Calculated properties

## FePdSb (space group P4/nmm), 90° spiral spin structure
HSE12 results
electronic density of states near the Fermi level (within about 0.4 eV): 0.333 states/eV per atom
largest local magnetic moment (spin contribution): 3.252 μ_B

## C<sub>5</sub>HfTa<sub>2</sub>TiV (space group Pm), biaxial ε<sub>∥</sub> = +1.6%, (001) plane
HSE06 results
electronic density of states near the Fermi level (within about 0.4 eV): 0.237 states/eV per atom
strain energy E<sub>s</sub>: 10.32 meV/atom
mean in-plane stress σ<sub>∥</sub> (positive = tensile): 9.356 GPa

## vanadium trifluoride (space group Pm-3m), 90° spiral spin structure
LDA results
electronic density of states near the Fermi level (within about 0.4 eV): 0.630 states/eV per atom
largest local magnetic moment (spin contribution): 1.427 μ_B
total energy difference ΔE relative to the FM-initialised state: -3.671 meV per V atom

## SnNb3Se6Te2 (space group P3m1), at 4.5 GPa
rev-vdW-DF2 results
electronic density of states near the Fermi level (within about 0.4 eV): 0.550 states/eV per atom

## C<sub>8</sub>Si<sub>5</sub>Sn<sub>3</sub> (space group P3m1)
rSCAN results
electronic density of states near the Fermi level (within about 0.4 eV): 0.171 states/eV per atom

## CrMoNb<sub>2</sub>Ta<sub>8</sub> (space group I4/mmm)
PBEsol results
electronic density of states near the Fermi level (within about 0.4 eV): 1.192 states/eV per atom

## Ga<sub>2</sub>InN<sub>6</sub>Sb<sub>3</sub> (space group Amm2), same cell size and shape as InGa<sub>2</sub>Al<sub>3</sub>N<sub>6</sub>
PBEsol results
electronic density of states near the Fermi level (within about 0.4 eV): 0.263 states/eV per atom

## Ca<sub>2</sub>GeNb<sub>2</sub>Sn (space group Cmcm), -1% [010] uniaxial strain
PBEsol results
electronic density of states near the Fermi level (within about 0.4 eV): 0.634 states/eV per atom
strain energy E<sub>s</sub>: 0.619 meV/atom
σ (uniaxial, tension positive): -0.897 GPa

## Ge<sub>6</sub>Ir<sub>7</sub>Zr<sub>4</sub> (space group Im-3m), same cell size and shape as Zr<sub>4</sub>Co<sub>7</sub>Ge<sub>6</sub>
r2SCAN results
electronic density of states near the Fermi level (within about 0.4 eV): 0.224 states/eV per atom

## LaS<sub>2</sub>Tl (space group P2/m), ordered, space group P2/m, 67% unlike pairs
mTASK results
electronic density of states near the Fermi level (within about 0.4 eV): 0.159 states/eV per atom

## CoPd<sub>3</sub> (space group Pmmn), 90° spiral spin structure
AM05 results
electronic density of states near the Fermi level (within about 0.4 eV): 1.512 states/eV per atom
largest local magnetic moment (spin contribution): 2.195 μ_B
relative energy vs. the run started with all spins parallel: 110.1 meV per Co atom
measured: CoPd3 (phase not stated): ordered moment 2 μB (for Co, neutron diffraction)

## AlMo<sub>8</sub>NiW<sub>2</sub> (space group P-1)
PBEsol results
electronic density of states near the Fermi level (within about 0.4 eV): 0.848 states/eV per atom

## Al<sub>2</sub>Ni<sub>8</sub>P (space group Immm), -1.2% [100] uniaxial strain
PBEsol results
electronic density of states near the Fermi level (within about 0.4 eV): 0.714 states/eV per atom
strain energy E<sub>s</sub>: 1.521 meV/atom
σ (uniaxial, tension positive): -3.553 GPa

## Nb<sub>3</sub>S<sub>8</sub>Ta (space group Imm2), at a pressure of 3 GPa
revTPSS results
electronic density of states near the Fermi level (within about 0.4 eV): 0.672 states/eV per atom

## Ni<sub>2</sub>SSe<sub>3</sub> (space group C2/m), biaxial ε<sub>∥</sub> = -0.75%, (010) plane
r2SCAN+D3(BJ) results
electronic density of states near the Fermi level (within about 0.4 eV): 0.445 states/eV per atom
strain energy E<sub>s</sub>: 0.919 meV/atom
mean in-plane stress σ<sub>∥</sub> (positive = tensile): -1.023 GPa

## VSi2C3 (space group Cmc21), on the lattice of MoSi2C3
PBEsol results
electronic density of states near the Fermi level (within about 0.4 eV): 0.422 states/eV per atom
electron spin polarization in an energy window around E<sub>F</sub>: 43.53 %
largest local magnetic moment (spin contribution): 0.822 μ_B

## PdPtSb<sub>4</sub> (space group Imma)
r2SCAN results
electronic density of states near the Fermi level (within about 0.4 eV): 0.316 states/eV per atom
ΔE vs. P4/mmm order: 0.939 meV/atom

## Al<sub>7</sub>Co<sub>2</sub>Cu<sub>2</sub> (space group C2/m)
BEEF-vdW results
electronic density of states near the Fermi level (within about 0.4 eV): 0.363 states/eV per atom

## HfPt<sub>2</sub>S<sub>10</sub>Ta<sub>2</sub> (space group C2/m), biaxial ε<sub>∥</sub> = +3%, (001) plane
rev-vdW-DF2 results
electronic density of states near the Fermi level (within about 0.4 eV): 0.315 states/eV per atom
strain energy E<sub>s</sub>: 8.852 meV/atom
mean in-plane stress σ<sub>∥</sub> (positive = tensile): 2.326 GPa

## Sr3Ga2S6 (space group I4/mmm)
LAK results
electronic density of states near the Fermi level (within about 0.4 eV): 0.106 states/eV per atom

## CrMo<sub>2</sub>N<sub>5</sub>W<sub>2</sub> (space group P3m1), at a pressure of 5 GPa
optB88-vdW results
electronic density of states near the Fermi level (within about 0.4 eV): 0.639 states/eV per atom

## Al7P2As3Bi2 (space group R3m)
SG4 results
electronic density of states near the Fermi level (within about 0.4 eV): 0.102 states/eV per atom

## FeLaN<sub>2</sub> (space group P3<sub>1</sub>21)
PBEsol results
electronic density of states near the Fermi level (within about 0.4 eV): 0.678 states/eV per atom
electron spin polarization in an energy window around E<sub>F</sub>: -0.67 %
largest local magnetic moment (spin contribution): 0.582 μ_B

## CeAs5 (space group P21/m), at 4.5 GPa
PBEsol+SOC results
electronic density of states near the Fermi level (within about 0.4 eV): 1.372 states/eV per atom
largest local magnetic moment (spin contribution): 0.113 μ_B
largest single-atom μ<sub>orb</sub> (magnitude): 0.098 μ_B